First-principles data

| formula | system | functional | remark | result |
|---|---|---|---|---|
| the aqueous cleavage of the Ti-N bond of Ti(OOH)(OH)2-NHTi(OH)3 (a cluster model of titanium nitride in peroxide) by HF2⁻ | 3 further explicit waters, etchant at 1 mol/L, a path on which the metal first binds the new group | ωB97M-V/C-PCM//B3LYP-D4 | this method missed its lab check; the change with temperature is unreliable; a structure keeps a stray imaginary mode; rough, as its top isn't a saddle; the metal has fewer neighbors than in many solids, so may react far more easily than its film; the metal may hold too few waters; ωB97M-V's barriers on metals are below measured ones; forms with a further bridge, which can be much lower, were left out | log10 of the Eyring rate per bond in s⁻¹ (80 °C, 1 mol/L of etchant) 10.4 |
| aqueous cleavage of the Ti-N bond of Ti(OH)3-NHTi(OH)3 (a cluster model of the oxidised surface of a nitride of Ti) by HF2⁻ with NH4⁺ | with 3 extra waters treated explicitly, 1 mol L⁻¹ preassembled etchant, metal first coordinates the incoming group | ωB97M-V/C-PCM//B3LYP-D4 | this method missed its lab check; the change with temperature is unreliable; rough, as its top isn't a saddle; the metal has fewer neighbors than in many solids, so may react far more easily than its film; the metal may hold too few waters; ωB97M-V's barriers on metals are below measured ones; forms with a further bridge, which can be much lower, were left out | log10 of the Eyring rate per bond in s⁻¹ (80 °C, 1 mol/L of preassociated etchant) 8.8 |
| the aqueous oxidation of the Si-Si bond of SiF3-SiH3 (a cluster model of silicon) by H2O2 with NH3 | 3 further explicit waters, etchant at 1 mol/L, its parts already together, multistep oxidation | r²SCAN-D4/SMD//B3LYP-D4 | this method missed its lab check; the change with temperature is unreliable; a deeper minimum may come first, from which it would be higher | log10 of the Eyring rate per bond in s⁻¹ (80 °C, 1 mol/L of preassociated etchant) 7.0 |
| H3O⁺-mediated Ge–Si bond hydrolysis in Ge(OH)3–SiH3 (SiGe cluster model) in aqueous solution | dissociative route in 1 M etchant with 3 extra explicit solvent waters | r²SCAN-D4/SMD//B3LYP-D4 | this method missed its lab check; the change with temperature is unreliable; probably too high, as the hydronium must stay beside the bond; ωB97M-V's barriers for Ge and SiGe are far above those from measured etch rates | log10 of the Eyring rate per bond in s⁻¹ (80 °C, 1 mol/L of etchant) -19.6; log10 of the Eyring rate per bond in s⁻¹ (160 °C, 1 mol/L of etchant) -15.5 |
| aqueous reaction SiF3-N(SiH3)2 + HF2⁻ (Si–N scission, SiN_x cluster model) | 1 M etchant, 2 more waters treated explicitly, associative channel | DLPNO-CCSD(T)/CBS//B3LYP-D4 plus ωB97M-V/SMD solvation | this method missed its lab check; the change with temperature is unreliable; ωB97M-V's Si-N barriers are far below those from measured etch rates | log10 of the Eyring rate per bond in s⁻¹ (80 °C, 1 mol/L of etchant) 5.0 |
| H3PO4-assisted hydrolysis of the Si–N bond in the SiCN cluster model Si(OH)3-N(CH3)2 in aqueous solution | 1 M etchant, 3 more waters treated explicitly, associative channel | LC-ωPBE-D3(BJ)/SMD//B3LYP-D4 | this method missed its lab check; the change with temperature is unreliable; ωB97M-V's Si-N barriers are far below those from measured etch rates | log10 of the Eyring rate per bond in s⁻¹ (80 °C, 1 mol/L of etchant) 9.4; log10 of the Eyring rate per bond in s⁻¹ (160 °C, 1 mol/L of etchant) 9.6 |
| cleavage of the Si-H bond of Si(GeH3)3-H (a cluster model of SiGe) by HF with H3O⁺ in aqueous solution | 3 extra explicit H2O, [preassociated etchant] = 1 M, direct route, no adduct | ωB97M-V/C-PCM//B3LYP-D4 | this method missed its lab check; the change with temperature is unreliable | log10 of the Eyring rate per bond in s⁻¹ (80 °C, 1 mol/L of preassociated etchant) -7.6 |
| neutral aqueous hydrolysis of In(OH)2(H2O)–AsH2 (a cluster mimicking InAs) at the In–As bond | hydrolysis pathway, in pure water, 4 extra water molecules treated explicitly | r²SCAN-D4/SMD//B3LYP-D4 | this method missed its lab check; the change with temperature is unreliable; the metal has fewer neighbors than in many solids, so may react far more easily than its film; the metal may hold too few waters; ωB97M-V's barriers on metals are below measured ones | log10 of the Eyring rate per bond in s⁻¹ (80 °C, in pure water) -0.6; log10 of the Eyring rate per bond in s⁻¹ (160 °C, in pure water) 1.0 |
| the aqueous cleavage of the Si-H bond of SiH(GeH3)(OH)-H (a cluster model of SiGe) by F⁻ | 3 further explicit waters, etchant at 1 mol/L, associative path | ωB97M-V/C-PCM//B3LYP-D4 | this method missed its lab check; the change with temperature is unreliable; rough, as its top isn't a saddle | log10 of the Eyring rate per bond in s⁻¹ (80 °C, 1 mol/L of etchant) 0.2 |
| the aqueous oxidation of the Ge-Si bond of Ge(SiH3)2(OH)-SiH3 (a cluster model of SiGe) by H2O2 | 3 further explicit waters, etchant at 1 mol/L, multistep oxidation | LC-ωPBE-D3(BJ)/SMD//B3LYP-D4 | this method missed its lab check; the change with temperature is unreliable; ωB97M-V's barriers for Ge and SiGe are far above those from measured etch rates | log10 of the Eyring rate per bond in s⁻¹ (80 °C, 1 mol/L of etchant) -6.3 |
| the aqueous oxidation of the In-P bond of In(OH)2(H2O)-PH2 (a cluster model of InP) by H2O2 | 2 further explicit waters, etchant at 1 mol/L, multistep oxidation | PBE0-D3(BJ)/SMD//B3LYP-D4 | this method missed its lab check; the change with temperature is unreliable; B3LYP-D4 and ωB97M-V disagree, so the saddle may be misplaced; the metal has fewer neighbors than in many solids, so may react far more easily than its film; the metal may hold too few waters; ωB97M-V's barriers on metals are below measured ones | log10 of the Eyring rate per bond in s⁻¹ (80 °C, 1 mol/L of etchant) -1.9 |
| rupture of the SiH-Si backbond by HF2⁻ in an aqueous medium at a dimer of Si(100) modeled as a Si9 cage with H termination | 1 M etchant, 3 more waters treated explicitly, associative channel | PBE0-D3(BJ)/SMD//B3LYP-D4 | this method missed its lab check; the change with temperature is unreliable | log10 of the Eyring rate per bond in s⁻¹ (80 °C, 1 mol/L of etchant) -5.2 |